Simulation summary

When Au₄O₈Ti₃ (R3̄m) is calculated with r²SCAN, the D_calc is 9.06 g/cm^3, the E_hull (compound itself excluded from the hull) is 117 meV per atom and the cohesive energy (E_coh) is 5.25 eV atom⁻¹.
When Bi₁₁InPd₆ (Pmm2) is calculated with r²SCAN, the D_calc is 10.86 g/cm^3, the E_hull (compound itself excluded from the hull) is 22 meV per atom, the cohesive energy (E_coh) is 3.12 eV atom⁻¹ and the DOS at the Fermi level is 0.39 per eV per atom.